Computed values

An O atom (bonded to 3 In and 1 Ga; 3.12 Å from the defect) at an O vacancy holding one H (charge -1; as H on metal; the missing O was bonded to 1 In, 1 Ga and 1 Zn; nearest metals In at 1.8 Å, Zn at 2.1 Å, Ga at 2.3 Å, In at 3.2 Å and In at 3.3 Å) in amorphous 2:3:1 indium-gallium-zinc oxide was studied in r²SCAN (remark: such values missed their lab check; a learned potential made the glass; it may ionize in a larger cell; metals trap two of the electrons, and in HSE06 such forms are almost never as stable as charge +1; includes a lasting rearrangement of the glass), where its ¹⁷O QCC (C_Q) equals 2.70 MHz and its ηQ equals 0.48. Within r²SCAN, an O atom (bonded to 1 In and 2 Ga; to 2 In and 1 Ga without the defect; 3.62 Å from the defect) at an O vacancy with one H 2.2 Å away (charge -1; as H on metal; the missing O was bonded to 2 In and 1 Zn; the metals nearest to the vacant site are In at 1.6 Å, Zn at 1.7 Å, In at 2.4 Å, Ga at 3.3 Å and In at 3.5 Å) in amorphous 3:1:1 indium-gallium-zinc oxide (remark: such values missed their lab check; a learned potential made the glass; it may ionize in a larger cell; metals trap two of the electrons, and in HSE06 such forms are almost never as stable as charge +1) is found to have a ¹⁷O QCC (C_Q) of 3.30 MHz and a ηQ of 0.58. Within HSE06 on r²SCAN geometries, an O atom (bonded to 3 In at 2.04 to 2.18 Å) in amorphous 2:1:3 indium-gallium-zinc oxide (quenched, defect-free, sample ID 3) (remark: such values missed their lab check; a learned potential made the glass) is found to have a ¹⁷O QCC (C_Q) of 5.45 MHz. An O atom (bonded to 3 In and 1 Zn; 3.44 Å from the defect) at interstitial H (charge +1; as a hydroxyl; nearest metals Zn at 2.4 Å, In at 2.6 Å, Zn at 2.8 Å, Ga at 3.2 Å and Ga at 3.4 Å) in amorphous 3:2:1 indium-gallium-zinc oxide was studied in HSE06 on r²SCAN geometries (remark: such values missed their lab check; a learned potential made the glass), where its ¹⁷O QCC (C_Q) equals 3.45 MHz. Within r²SCAN, an O atom (bonded to 1 Ga and 3 Zn; to 1 Ga and 2 Zn without the defect; 2.04 Å from the defect) at interstitial H (charge -1; as a hydroxyl; nearest metals Ga at 2.5 Å, Zn at 2.6 Å, Zn at 2.8 Å, Zn at 2.8 Å and Ga at 3.1 Å) in Ga-Zn-O in the amorphous phase (Ga:Zn at. ratio 1:1) (remark: such values missed their lab check; a learned potential made the glass; metals trap two of the electrons; includes a lasting rearrangement of the glass) is found to have a ¹⁷O QCC (C_Q) of 5.82 MHz and a ηQ of 0.49. Within r²SCAN, an O atom (bonded to 1 Ga and 2 Zn; 2.98 Å from the defect) at an O vacancy (charge 0; the missing O was bonded to 1 Ga and 3 Zn; nearest metals Zn at 1.4 Å, Ga at 1.6 Å, Zn at 2.4 Å, Zn at 2.6 Å and Zn at 3.3 Å) in amorphous 1:3:6 indium-gallium-zinc oxide (remark: such values missed their lab check; a learned potential made the glass; includes a lasting rearrangement of the glass) is found to have a ¹⁷O QCC (C_Q) of 4.80 MHz and a ηQ of 0.09. An O atom (bonded to 2 In and 2 Zn; to 3 In and 1 Zn without the defect; 1.80 Å from the defect) at an O vacancy (charge 0; the missing O was bonded to 1 In and 3 Zn; nearest metals Zn at 1.9 Å, In at 2.2 Å, Zn at 2.3 Å, Zn at 2.3 Å and In at 3.3 Å) in In-Zn-O in the amorphous phase (In:Zn at. ratio 2:1) was studied in LAK on r²SCAN geometries (remark: such values missed their lab check; a learned potential made the glass; includes a lasting rearrangement of the glass), where its ¹⁷O QCC (C_Q) equals -1.73 MHz. Within r²SCAN, an O atom (bonded to 1 In and 2 Ga; 2.91 Å from the defect) at an O vacancy (charge 0; the missing O was bonded to 1 In, 2 Ga and 1 Zn; nearest metals Ga at 1.5 Å, Zn at 1.8 Å, In at 2.3 Å, Ga at 2.8 Å and Zn at 3.1 Å) in amorphous 1:4:1 indium-gallium-zinc oxide (remark: such values missed their lab check; a learned potential made the glass; the sign means little, as η is near 1) is found to have a ¹⁷O QCC (C_Q) of 5.92 MHz and a ηQ of 0.98. Within HSE06 on r²SCAN geometries, an O atom (bonded to 3 Ga at 1.82 to 1.90 Å) (the lower in coupling of 2 such) in In-Ga-O in the amorphous phase (In:Ga at. ratio 1:5) (quenched, defect-free, sample ID 4) (remark: such values missed their lab check; a learned potential made the glass) is found to have a ¹⁷O QCC (C_Q) of 4.13 MHz. Within r²SCAN, an O atom (bonded to 2 In and 1 Zn at 1.92 to 2.07 Å) in In-Zn-O in the amorphous phase (In:Zn at. ratio 5:1) (quenched, defect-free, sample ID 4) (remark: such values missed their lab check; a learned potential made the glass) is found to have a ¹⁷O QCC (C_Q) of 4.91 MHz and a ηQ of 0.58. An O atom (bonded to 2 Ga and 1 Zn; 3.48 Å from the defect) at an O vacancy holding two H (charge +2; as one H on metal and a hydroxyl; the missing O was bonded to 2 Ga and 1 Zn; nearest metals Zn at 1.7 Å, Ga at 1.8 Å, Ga at 3.1 Å, Ga at 3.3 Å and Ga at 3.3 Å) in Ga-Zn-O in the amorphous phase (Ga:Zn at. ratio 2:1) was studied in HSE06 on r²SCAN geometries (remark: such values missed their lab check; a learned potential made the glass; includes a lasting rearrangement of the glass), where its ¹⁷O QCC (C_Q) equals 5.29 MHz. An O atom (bonded to 1 Ga and 3 Zn; 2.89 Å from the defect) at interstitial H (charge -1; as a hydroxyl; nearest metals Zn at 2.5 Å, Zn at 2.7 Å, Zn at 2.8 Å, Zn at 2.8 Å and Ga at 3.0 Å) in amorphous 1:1:4 indium-gallium-zinc oxide was studied in HSE06 on r²SCAN geometries (remark: such values missed their lab check; a learned potential made the glass; metals trap two of the electrons, and in HSE06 such forms are almost never as stable as charge +1), where its ¹⁷O QCC (C_Q) equals -2.48 MHz. Within HSE06 on r²SCAN geometries, an O atom (bonded to 2 In and 1 Ga; 3.10 Å from the defect) at an O vacancy holding one H (charge -1; as H on metal; the missing O was bonded to 2 In and 2 Zn; nearest metals In at 1.7 Å, Zn at 1.9 Å, In at 2.1 Å, Zn at 2.4 Å and Ga at 3.4 Å) in melt-quenched amorphous InGaZnO₄ (quench rate 3 K/ps) (remark: such values missed their lab check; a learned potential made the glass; it may ionize in a larger cell; metals trap two of the electrons, and in HSE06 such forms are almost never as stable as charge +1) is found to have a ¹⁷O QCC (C_Q) of 5.41 MHz. An O atom (bonded to 4 In at 2.14 to 2.29 Å) in amorphous 10:1:1 indium-gallium-zinc oxide (quenched, defect-free, sample ID 5) was studied in HSE06 on r²SCAN geometries (remark: such values missed their lab check; a learned potential made the glass; the sign means little, as η is near 1), where its ¹⁷O QCC (C_Q) equals 0.99 MHz. An O atom (bonded to 4 In; 3.22 Å from the defect) at an O vacancy holding two H (charge +2; as one H on metal and a hydroxyl; the missing O was bonded to 3 In; nearest metals In at 2.2 Å, In at 2.3 Å, In at 2.4 Å, In at 3.2 Å and In at 3.2 Å) in amorphous In2O3 was studied in LAK on r²SCAN geometries (remark: such values missed their lab check; a learned potential made the glass), where its ¹⁷O QCC (C_Q) equals 1.67 MHz. Within HSE06 on r²SCAN geometries, an O atom (bonded to 1 In and 2 Zn; 3.91 Å from the defect) at an O vacancy holding one H (charge -1; as H on metal; the missing O was bonded to 1 In, 1 Ga and 1 Zn; nearest metals Ga at 1.5 Å, Zn at 1.9 Å, In at 2.0 Å, Zn at 3.4 Å and Zn at 3.7 Å) in amorphous 2:1:2 indium-gallium-zinc oxide (remark: such values missed their lab check; a learned potential made the glass; it may ionize in a larger cell; metals trap two of the electrons, and in HSE06 such forms are almost never as stable as charge +1) is found to have a ¹⁷O QCC (C_Q) of 4.06 MHz.